DFT results

HCOOH(ads) → HCOO(ads) + H(ads) on Ru(0001) with 2.9 nm⁻² of preadsorbed trimethylenemethane, 1.02 nm² cell, tmm: trimethylenemethane / harmonic transition-state theory on r²SCAN+rVV10//rev-vdW-DF2 (remark: the same calculation in rev-vdW-DF2 missed its lab check on clean surfaces' barriers; the barrier may be too high, as the path starts above the reactants' lowest state; any barrier to entering the layer is left out) / log10(reaction probability per collision from the gas) at 300 °C, site blocking by the layer ignored -0.8
decomposition of adsorbed HCOOH to adsorbed HCO and adsorbed OH on Mo(321) with 6.3 preadsorbed Br atoms per nm², slab area 1.11 × 10⁻¹⁴ cm² per cell / harmonic transition-state theory on RPBE//rev-vdW-DF2 (remark: any barrier to entering the layer is left out) / log10(reaction probability per collision from the gas) at 300 °C, site blocking by the layer ignored -12.0